Simulation summary

InSb (F-43m) with Zn on 1.56% of the In sites (2.3×10²⁰ cm⁻³) (periodic array of neutral dopants, at the undoped r2SCAN+rVV10 lattice, no spin-orbit coupling) was studied in LAK on r2SCAN geometries (remark: the same calculation in HSE06 missed its lab check), where its rise of the absorption edge equals 0.261 eV, its optical effective mass of the holes equals 0.374 m_e and its unscreened plasma energy equals 0.911 eV.